When tetragonal Ba₂TaSnO₆ (P4/mmm) is calculated with MACE-MPA-0 (machine-learned potential), the GH is 71.53 GPa, the modulus of elasticity (Hill average) is 173.1 GPa, the elastic stiffness c11 is 222.8 GPa, the elastic stiffness c12 is 56.97 GPa, the elastic stiffness c13 is 46.64 GPa and the elastic stiffness c33 is 161.2 GPa.
We ran MACE-MPA-0 (machine-learned potential) on tetragonal NiCu₄ (P4₂/m) and found that its GH is 53.44 GPa, its modulus of elasticity (Hill average) is 142.2 GPa, its elastic stiffness c11 is 196.6 GPa, its elastic stiffness c12 is 99.55 GPa, its elastic stiffness c13 is 123.2 GPa and its elastic stiffness c33 is 171.0 GPa.
When cubic Mn₂FeAl (Fm-3m) is calculated with PET-OMat-S (machine-learned potential) (remark: not the ground state), the GH is 74.53 GPa, the modulus of elasticity (Hill average) is 178.4 GPa, the elastic stiffness c11 is 133.7 GPa, the elastic stiffness c12 is 80.30 GPa, the elastic stiffness c44 is 143.7 GPa and the νH is 0.197.
We ran Stillinger-Weber (force field) on monoclinic Cd₅Zn₃S₇Te (Cm) and found that its GH is 34.59 GPa, its modulus of elasticity (Hill average) is 88.27 GPa, its νH is 0.276, its longitudinal wave speed cL in a polycrystal is 4.816 km s⁻¹, its transverse sound velocity vt of the polycrystalline aggregate is 2.678 km s⁻¹ and its Debye temperature from elastic wave velocities is 308.3 K.
We ran MACE-MPA-0 (machine-learned potential) on orthorhombic Ir₄PdNi (Amm2) and found that its GH is 103.9 GPa, its modulus of elasticity (Hill average) is 277.0 GPa, its νH is 0.333, its longitudinal wave speed cL in a polycrystal is 4.751 km s⁻¹, its transverse sound velocity vt of the polycrystalline aggregate is 2.380 km s⁻¹ and its Debye temperature from elastic wave velocities is 329.1 K.
We ran SevenNet-0 (machine-learned potential) on HfZr2PtAu2Al3 (Amm2) and found that its GH is 20.53 GPa, its modulus of elasticity (Hill average) is 58.53 GPa, its νH is 0.426, its longitudinal wave speed cL in a polycrystal is 3.932 km s⁻¹, its transverse sound velocity vt of the polycrystalline aggregate is 1.415 km s⁻¹ and its Debye temperature from elastic wave velocities is 180.8 K.
We ran EAM (force field) on tetragonal Co₃AgCu₃ (I4mm) and found that its GH is 40.46 GPa, its modulus of elasticity (Hill average) is 109.8 GPa, its elastic stiffness c11 is 187.2 GPa, its elastic stiffness c12 is 69.44 GPa, its elastic stiffness c13 is 121.0 GPa and its elastic stiffness c33 is 168.3 GPa.
When tetragonal Cu₃SiTe₄ (I-42m) is calculated with PET-OMat-S (machine-learned potential), the GH is 15.78 GPa, the modulus of elasticity (Hill average) is 43.14 GPa, the elastic stiffness c11 is 67.00 GPa, the elastic stiffness c12 is 47.12 GPa, the elastic stiffness c13 is 47.28 GPa and the elastic stiffness c33 is 67.62 GPa.
We ran DFT (PBEsol) on monoclinic ordered TiSe₀.₇₅S₀.₂₅ (C2) (in the unit cell of Zr₄Se₃S) and found that its GH is 54.92 GPa, its modulus of elasticity (Hill average) is 124.7 GPa, its νH is 0.135, its longitudinal wave speed cL in a polycrystal is 5.076 km s⁻¹, its transverse sound velocity vt of the polycrystalline aggregate is 3.297 km s⁻¹ and its Debye temperature from elastic wave velocities is 404.0 K.
We ran PET-OMAD-S (machine-learned potential) on cubic Ir₂HgGa (Pm-3m) and found that its GH is 57.60 GPa, its modulus of elasticity (Hill average) is 158.2 GPa, its highest Γ-point phonon frequency of the simulation cell is 248.1 cm-1, its energy relative to the ordered Fm-3m structure is -89.85 meV/atom, its νH is 0.373 and its longitudinal wave speed cL in a polycrystal is 3.992 km s⁻¹.
We ran PET-MAD-S 1.6 (machine-learned potential) on orthorhombic tantalum monoboride (Pnma) and found that its GH is 206.5 GPa, its modulus of elasticity (Hill average) is 484.7 GPa, its νH is 0.173, its longitudinal wave speed cL in a polycrystal is 6.073 km s⁻¹, its transverse sound velocity vt of the polycrystalline aggregate is 3.817 km s⁻¹ and its Debye temperature from elastic wave velocities is 558.7 K.
We ran PET-OMat-S (machine-learned potential) on tetragonal MgSc₂Rh (P4/mmm) (in the unit cell of MgSc₂Co) and found that its GH is 19.66 GPa, its modulus of elasticity (Hill average) is 52.19 GPa, its elastic stiffness c11 is 141.6 GPa, its elastic stiffness c12 is 42.94 GPa, its elastic stiffness c13 is 72.76 GPa and its elastic stiffness c33 is 58.56 GPa.
When Ba2CrNbO6 (Fm-3m) is calculated with DFT (PBEsol) (remark: not the ground state), the GH is 107.1 GPa, the modulus of elasticity (Hill average) is 266.7 GPa, the elastic stiffness c11 is 317.7 GPa, the elastic stiffness c12 is 102.3 GPa, the elastic stiffness c44 is 106.7 GPa and the maximum site-projected spin moment is 2.627 μ_B.
We ran MACE-MPA-0 (machine-learned potential) on rhombohedral H₄SnNI₃ (R3) and found that its GH is 3.87 GPa, its modulus of elasticity (Hill average) is 10.20 GPa, its elastic stiffness c11 is 17.72 GPa, its elastic stiffness c12 is 10.88 GPa, its elastic stiffness c13 is 4.95 GPa and its elastic stiffness c33 is 11.82 GPa.
When tetragonal ScPdNS (P4/mmm) is calculated with PET-OMat-S (machine-learned potential), the GH is 58.68 GPa, the modulus of elasticity (Hill average) is 155.2 GPa, the elastic stiffness c11 is 301.7 GPa, the elastic stiffness c12 is 142.0 GPa, the elastic stiffness c13 is 50.19 GPa and the elastic stiffness c33 is 248.2 GPa.
When orthorhombic BaIr₂In₅ (Immm) is calculated with MACE-MPA-0 (machine-learned potential), the GH is 25.32 GPa, the modulus of elasticity (Hill average) is 66.18 GPa, the νH is 0.307, the longitudinal wave speed cL in a polycrystal is 3.168 km s⁻¹, the transverse sound velocity vt of the polycrystalline aggregate is 1.672 km s⁻¹ and the Debye temperature from elastic wave velocities is 190.1 K.